| compound | case | method | remark | energy barrier for hopping into an adjacent Zr vacancy [eV] |
|---|---|---|---|---|
| substitutional boron on an zirconium site in a-Ru₅₀Zr₅₀ | averaged over sites | r2SCAN meta-GGA | not checked against measurements; a learned potential made the glass; only 1 site gave a value; sites were chosen for an easy hop of the host's atom | 0.42 |